First-principles data

We ran PBEsol on a neutral Ga-on-P antisite (site 2 of 3) in Ga2Al2NP3 (space group P1) (32-atom cell) and found that its calculated gap between the highest occupied and lowest unoccupied levels is 0.000 eV. When a neutral Se-on-Te antisite (site 1 of 2) in WMoSSe2Te (space group P3m1) (48-atom cell) is calculated with r2SCAN+D3(BJ), the calculated gap between the highest occupied and lowest unoccupied levels is 0.000 eV. When rhombohedral Na2TaBiO6 (space group R3) is calculated with BLYP, the calculated gap between the highest occupied and lowest unoccupied levels is 0.861 eV. When trigonal LaAg3Sb2 (space group P-3m1) is calculated with HISS, the calculated gap between the highest occupied and lowest unoccupied levels is 0.195 eV. We ran HSE06 on Mn replacing Ge in orthorhombic Cd2GeAs4 (space group Pnma) (1 out of 4) (remark: doubtful: the moment doesn't fit the electron count, so bands are partly filled on this k-mesh) and found that its calculated gap between the highest occupied and lowest unoccupied levels is 0.000 eV, its net magnetic moment of the simulation cell (spin only) is 3.5 μ_B and its maximum site-projected spin moment is 4.213 μ_B. We ran HSE06 on neutral Li in an interstitial position in trigonal ordered Rb1.5K0.5NaBi (space group P3m1) (32-atom supercell) and found that its calculated gap between the highest occupied and lowest unoccupied levels is 0.000 eV. When tetragonal Cs2RhF4Cl2 (space group I4/mmm) is calculated with HISS, the calculated gap between the highest occupied and lowest unoccupied levels is 3.064 eV and the maximum site-projected spin moment is 0.745 μ_B. When neutral antisite Ga on the As sublattice (site 1 of 2) in tetragonal ordered GaAs0.6Sb0.4 (space group I-4m2) (30-atom supercell) is calculated with TPSS, the calculated gap between the highest occupied and lowest unoccupied levels is 0.000 eV. We ran r2SCAN on a neutral vacant F site in rhombohedral NiRhF6 (space group R-3) (32-atom supercell) and found that its calculated gap between the highest occupied and lowest unoccupied levels is 0.000 eV. When Pd replacing Cu (site 1 of 2) in kesterite-type Cu2ZnGeS4 (1 out of 8) is calculated with HSE06, the calculated gap between the highest occupied and lowest unoccupied levels is 0.000 eV. We ran rev-vdW-DF2 on Se replacing As (site 1 of 3) in triclinic In6NP2As3 (space group P1) (1 out of 12) and found that its calculated gap between the highest occupied and lowest unoccupied levels is 0.000 eV. We ran HSE06 on Al replacing Ge in orthorhombic ZrPdGe (space group Pnma) (1 out of 8) and found that its calculated gap between the highest occupied and lowest unoccupied levels is 0.000 eV. When β-BaCu2S2 is calculated with mBJ, the calculated gap between the highest occupied and lowest unoccupied levels is 1.118 eV. When Ga substituting for Ge in Li2PbGeCl6 (space group R3) (1 in 4) is calculated with r2SCANh, the calculated gap between the highest occupied and lowest unoccupied levels is 1.877 eV, the net magnetic moment of the simulation cell (spin only) is 1 μ_B and the maximum site-projected spin moment is 0.368 μ_B. When a neutral vacant Cd site (site 3 of 3) in monoclinic ordered Mg0.125Cd0.375Hg0.5Te (space group Pm) (32-atom supercell) is calculated with HSE06 (remark: doubtful: the run may have ended in a false, metastable or unconverged electronic or spin state), the calculated gap between the highest occupied and lowest unoccupied levels is 0.000 eV. We ran LDA on neutral antisite Te on the Pb sublattice (site 7 of 7) in orthorhombic Pb7S5SeTe (space group Imm2) (28-atom supercell) and found that its calculated gap between the highest occupied and lowest unoccupied levels is 0.000 eV.